DFT results

CsKTeCl₆ in F4̄3m, -2% axial strain in the [110] direction; GGA-PBEsol (remark: doubtful); direction-averaged hole mass mh (harmonic mean) 2.198 m_0
SnO₂, 2D sheet; CHGNet 0.3.0 (machine-learned potential); in-plane ⟨Y2D⟩ 93.02 N/m
SnSeN₂S in I4̄m2; GGA-PBE; heat of formation 0.82 eV/atom
Y₂TaNbO₈ in C2; SevenNet-l3i5 (machine-learned potential); heat of formation -3.17 eV/atom